{"formula": "Ag2AuGe", "sg": "C2/c", "xc": "r²SCAN", "average volume per atom [A^3/atom]": 17.9}
{"formula": "K3Ca2RuO6", "sg": "C2/m", "xc": "r²SCAN", "ΔE_hull [meV atom⁻¹]": 0.0, "atomization energy per atom [eV atom⁻¹]": 4.59, "density ρ [g/cm³]": 3.74}
{"formula": "DyBiBr6", "sg": "C2", "xc": "r²SCAN+rVV10", "electric field gradient V_zz at Bi [×10²¹ V/m²]": -0.31, "(V_xx − V_yy)/V_zz at the Bi site": 0.71, "magnitude of C_Q(Bi) [MHz]": 3.13, "maximum bismuth nuclear quadrupole resonance (NQR) frequency [MHz]": 0.499}
{"formula": "CsNaSb", "sg": "I4/mmm", "xc": "r²SCAN+rVV10", "ab-plane hole mass [m0]": 0.66, "c-axis hole effective mass [m0]": 1.3}
{"formula": "Ti3Co2Rh", "sg": "P4/mmm", "xc": "r²SCAN", "partial DOS of Ti 3d states at E_F per eV and Ti atom": 0.96, "partial DOS of Co 3d states at E_F per eV and Co atom": 0.22, "partial DOS of Rh 4d states at E_F per eV and Rh atom": 0.51}
{"formula": "Sr3Mg7Pt4", "sg": "C2/m", "xc": "r²SCAN", "remark": "metallic, and in good metals electrons carry most of the heat", "bulk-to-shear modulus ratio": 2.26, "longitudinal sound velocity [km s⁻¹]": 3.80, "transverse speed of sound [km s⁻¹]": 2.00, "mean sound speed [km s⁻¹]": 2.24, "Debye temperature θ_D [K]": 235, "theoretical minimum κ_L [W m⁻¹ K⁻¹]": 0.54}
{"formula": "Na2CdCl4", "sg": "Pbam", "xc": "r²SCAN", "elastic stiffness constant C11 [GPa]": 50.4, "elastic stiffness constant C12 [GPa]": 21.9, "elastic stiffness constant C13 [GPa]": 17.9, "elastic stiffness constant C22 [GPa]": 37.3, "elastic stiffness constant C23 [GPa]": 21.5, "elastic stiffness constant C33 [GPa]": 50.1}
{"formula": "Mg4NbPt5", "sg": "P4/mmm", "xc": "r²SCAN", "electronic density of states N(E_F) with SO coupling [per eV per atom]": 0.34, "cohesive energy with SOC [eV atom⁻¹]": 4.72}
{"formula": "NaCeBrCl4", "sg": "C2/m", "xc": "r²SCAN+rVV10", "m_h at 3° to [100] [m0]": 2.0, "hole effective mass along b [m0]": 2.6, "m_h* (3° from c*) [m0]": 30}
{"formula": "Ca2AlGe2", "sg": "P4/mbm", "xc": "r²SCAN", "average volume per atom [A^3/atom]": 22.3}
{"formula": "Sc2AuSi", "sg": "Amm2", "xc": "r²SCAN", "mean Bader effective charge Q_B of Sc [e]": 1.63, "mean Bader effective charge Q_B of Au [e]": -1.91, "mean Bader effective charge Q_B of Si [e]": -1.35}
{"formula": "CoNiPd", "sg": "I4mm", "xc": "r²SCAN", "partial DOS of Co 3d states at E_F per eV and Co atom": 0.90, "partial DOS of Ni 3d states at E_F per eV and Ni atom": 0.65, "partial DOS of Pd 4d states at E_F per eV and Pd atom": 0.39}